Q: What does PBEsol give for 6.25 cat.% Y-doped HfO2 in the m-phase (P21/c) with 1.56% of its O sites vacant for charge balance and the dopants progressively filling adjoining cation layers perpendicular to the b direction of the ferroelectric cell (stress-free, Hf30Y2O63 cell) (remark: not checked against measurements)?
A: The ε∞ (mean) is 4.88.

Task: estimate the r2SCAN result for charge-compensated La-doped tetragonal Hf0.25Zr0.75O2 (P42/nmc) with La on 12.5% of cation sites and vacancies on 3.12% of O sites (stress-free, one quasi-random Zr21Hf7La4O62 cell) (remark: not checked against measurements; the tetragonal cell is distorted, and is tetragonal only on average).
Answer: ε∞ (mean) 4.89

Task: estimate the PBEsol result for cation-anion co-doped m-Hf0.5Zr0.5O2 (P21/c), Al on 3.12% of cation sites, H on 1.56% of anion sites (stress-free, one quasi-random Zr16Hf15AlO63H cell) (remark: not checked against measurements).
Answer: ε∞ (mean) 5.09

Q: What does HSE06 give for tetragonal (P42/nmc) HfO2:La,H with La at a cation-site fraction of 3.12% and H at an anion-site fraction of 1.56% (stress-free, one quasi-random Hf31LaO63H cell) (remark: not checked against measurements; the tetragonal cell is distorted, and is tetragonal only on average; the cell is held, and may deform if free)?
A: The ε∞ (mean) is 4.44.

Q: What does r2SCAN+rVV10 give for polar orthorhombic (Pca21) ZrO2 with Y on 6.25% of the cation sites and Mo on 3.12% of the cation sites (stress-free, one quasi-random Zr29Y2MoO64 cell) (remark: not checked against measurements)?
A: The ε∞ (mean) is 5.11.

Q: What does r2SCAN give for the tetragonal polymorph of ZrO2 (P42/nmc) with 3.12% of its cation sites taken by Al and 3.12% by V (stress-free, one quasi-random Zr30AlVO64 cell) (remark: not checked against measurements)?
A: The ε∞ (mean) is 5.07.

Task: estimate the r2SCAN+rVV10 result for polar orthorhombic (Pca21) HfO2 with Sr on 6.25% of the cation sites and Ta on 12.5% of the cation sites (stress-free, one quasi-random Hf26Ta4Sr2O64 cell) (remark: not checked against measurements).
Answer: ε∞ (mean) 4.79

Q: What does r2SCAN give for polar orthorhombic (Pca21) Hf0.5Zr0.5O2 with Ba on 6.25% of the cation sites and Nb on 12.5% of the cation sites (stress-free, one quasi-random Hf13Zr13Nb4Ba2O64 cell) (remark: not checked against measurements)?
A: The ε∞ (mean) is 5.06.

Task: estimate the HSE06 result for P21/c Hf0.75Zr0.25O2 with 12.5% of the cations replaced by Ga, charge-balanced by O vacancies at 3.12% site concentration (stress-free, one quasi-random Hf21Zr7Ga4O62 cell) (remark: not checked against measurements).
Answer: ε∞ (mean) 4.21

Task: estimate the r2SCAN result for titanium-doped tetragonal-phase Hf0.25Zr0.75O2 (P42/nmc), doping level 3.12% of cation sites (stress-free, one quasi-random Zr24Hf7TiO64 cell) (remark: not checked against measurements).
Answer: ε∞ (mean) 5.03

Q: What does LDA give for the tetragonal polymorph of HfO2 (P42/nmc) with 12.5% of its cation sites taken by Al and 6.25% by Mo (stress-free, one quasi-random Hf26Al4Mo2O64 cell) (remark: not checked against measurements; the tetragonal cell is distorted, and is tetragonal only on average)?
A: The ε∞ (mean) is 5.20.

Task: estimate the PBEsol result for monoclinic (P21/c) ZrO2 with Ca on 6.25% of the cation sites and Mo on 6.25% of the cation sites (stress-free, one quasi-random Zr28Ca2Mo2O64 cell) (remark: not checked against measurements).
Answer: ε∞ (mean) 5.51

Q: What does LDA give for the tetragonal P42/nmc phase of Hf0.5Zr0.5O2 with Ca on 3.12% of the cation sublattice, 1.56% of O sites vacant for charge compensation and a further 1.56% vacant without compensation (stress-free, one quasi-random Zr16Hf15CaO62 cell) (remark: not checked against measurements)?
A: The ε∞ (mean) is 5.62.

Task: estimate the LDA result for polar orthorhombic (Pca21) Hf0.75Zr0.25O2 with Ti on 3.12% of the cation sites (stress-free, one quasi-random Hf23Zr8TiO64 cell) (remark: not checked against measurements).
Answer: ε∞ (mean) 5.33

Q: What does r2SCAN+rVV10 give for monoclinic (P21/c) HfO2 with Y on 3.12% of the cation sites and H on 1.56% of the anion sites (stress-free, one quasi-random Hf31YO63H cell) (remark: not checked against measurements)?
A: The ε∞ (mean) is 4.56.

Task: estimate the HSE06 result for the tetragonal polymorph of Hf0.5Zr0.5O2 (P42/nmc) with 3.12% of its cation sites taken by Mg and 6.25% by Ta (stress-free, one quasi-random Zr15Hf14Ta2MgO64 cell) (remark: not checked against measurements; the tetragonal cell is distorted, and is tetragonal only on average).
Answer: ε∞ (mean) 4.57

Task: estimate the LDA result for charge-compensated Ag-doped tetragonal HfO2 (P42/nmc) with Ag on 6.25% of cation sites and vacancies on 4.69% of O sites (stress-free, one quasi-random Hf30Ag2O61 cell) (remark: not checked against measurements; the tetragonal cell is distorted, and is tetragonal only on average).
Answer: ε∞ (mean) 5.14

Task: estimate the LDA result for Hf0.5Zr0.5O2:Tm (Pca2₁, 6.25% cation-site substitution, 1.56% of O sites vacant for charge balance) (stress-free, one quasi-random Hf15Zr15Tm2O63 cell) (remark: not checked against measurements).
Answer: ε∞ (mean) 5.25

Task: estimate the LDA result for polar o-Hf0.5Zr0.5O2 co-doped with cation-site Gd (12.5%) and anion-site F (6.25%) (stress-free, one quasi-random Hf14Zr14Gd4O60F4 cell) (remark: not checked against measurements).
Answer: ε∞ (mean) 5.09

Task: estimate the HSE06 result for monoclinic (P21/c) ZrO2 with Mg on 6.25% of the cation sites and Nb on 12.5% of the cation sites (stress-free, one quasi-random Zr26Nb4Mg2O64 cell) (remark: not checked against measurements).
Answer: ε∞ (mean) 4.58

Task: estimate the HSE06 result for polar orthorhombic (Pca21) ZrO2 with La on 12.5% of the cation sites and W on 6.25% of the cation sites (stress-free, one quasi-random Zr26La4W2O64 cell) (remark: not checked against measurements).
Answer: ε∞ (mean) 4.66

Q: What does r2SCAN give for polar orthorhombic (Pca21) Hf0.5Zr0.5O2 with Ca on 3.12% of the cation sites and Ta on 6.25% of the cation sites (stress-free, one quasi-random Zr15Hf14Ta2CaO64 cell) (remark: not checked against measurements)?
A: The ε∞ (mean) is 4.89.

Task: estimate the HSE06 result for polar orthorhombic (Pca21) ZrO2 with Al on 6.25% of the cation sites and compensating vacancies on 1.56% of the O sites, with the dopants filling adjacent cation planes in turn, normal to the polar phase's c axis (stress-free, Zr30Al2O63 cell) (remark: not checked against measurements).
Answer: ε∞ (mean) 4.57

Q: What does PBEsol give for polar orthorhombic (Pca21) HfO2 with Y on 6.25% of the cation sites, Ce on 3.12% of the cation sites and compensating vacancies on 1.56% of the O sites (stress-free, one quasi-random Hf29Y2CeO63 cell) (remark: not checked against measurements)?
A: The ε∞ (mean) is 5.17.